crystal	space group	system	method	remark	result	experimental value
tetragonal ScZr2C3	I4/mmm	+3% (110) biaxial strain	GGA-PBE	-	near-Fermi-level density of states (DOS, window half-width ≈ 0.2 eV) 0.336 states/eV per atom	-
orthorhombic FeNiB2	Pmc21	+0.8% strain applied along the [010] axis	DFT-LDA	doubtful	near-Fermi-level density of states (DOS, window half-width ≈ 0.2 eV) 0.234 states/eV per atom	-
VSnS4	P-3m1	-0.5% uniaxial strain along [1-100]	PBE+D3(BJ)	doubtful	near-Fermi-level density of states (DOS, window half-width ≈ 0.2 eV) 0.291 states/eV per atom; spin polarisation near the Fermi level 91.21 %	-
rhombohedral TiSn2Se6	R-3	-	DFT-LDA	-	near-Fermi-level density of states (DOS, window half-width ≈ 0.2 eV) 0.491 states/eV per atom	-
trigonal W2Mo	P-3m1	-1.5% (0001) biaxial strain	GGA-PBE	-	near-Fermi-level density of states (DOS, window half-width ≈ 0.2 eV) 0.490 states/eV per atom; Fermi velocity averaged over the Fermi surface 8.081 10⁵ m/s	-
NbTiN2	P4/mmm	-	DFT-LDA	-	near-Fermi-level density of states (DOS, window half-width ≈ 0.2 eV) 0.433 states/eV per atom; Fermi velocity averaged over the Fermi surface 8.359 10⁵ m/s	-
hexagonal TiO	P-62m	-	WC	doubtful	near-Fermi-level density of states (DOS, window half-width ≈ 0.2 eV) 0.140 states/eV per atom	-
cubic HfCoSi	F-43m	-	GGA-PBEsol	-	near-Fermi-level density of states (DOS, window half-width ≈ 0.2 eV) 1.445 states/eV per atom; Fermi velocity averaged over the Fermi surface 1.724 10⁵ m/s; spin polarisation near the Fermi level -24.89 %; Hill-averaged shear modulus GH 50.20 GPa; Hill-averaged Young's modulus 136.8 GPa; single-crystal elastic constant C11 265.5 GPa	-
rhombohedral CoPd	R-3m	+0.75% (10-10) biaxial strain	GGA-PBE	-	near-Fermi-level density of states (DOS, window half-width ≈ 0.2 eV) 1.190 states/eV per atom; Fermi velocity averaged over the Fermi surface 3.344 10⁵ m/s; spin polarisation near the Fermi level -75.86 %; maximum local spin moment 1.940 Bohr magnetons; strain energy per atom 1.478 meV per atom; average of the two in-plane principal stresses (tension taken as positive) 2.250 GPa	unstrained CoPd (phase not stated): ordered moment 2 μB (for Co, neutron diffraction)
Ag2CuAl2	R3m	-	GGA-PBEsol	-	near-Fermi-level density of states (DOS, window half-width ≈ 0.2 eV) 0.233 states/eV per atom; intraband plasma frequency ωp (isotropic average) 7.221 eV; intraband plasma frequency ωp (E ∥ ab) 7.074 eV; Drude plasma energy ħω_p along the c axis 7.507 eV; ρ × λ (directional average) 10.38 10⁻¹⁶ Ω m²; product of resistivity and electron mean free path in the ab plane 10.35 10⁻¹⁶ Ω m²	-
tetragonal BaEuTi2O6	P4/mmm	-	revTPSS	doubtful	near-Fermi-level density of states (DOS, window half-width ≈ 0.2 eV) 0.649 states/eV per atom; spin polarisation near the Fermi level 72.53 %	-
rhombohedral ordered PdGe0.25Si0.75	R3	-	TPSS	-	near-Fermi-level density of states (DOS, window half-width ≈ 0.2 eV) 0.292 states/eV per atom	-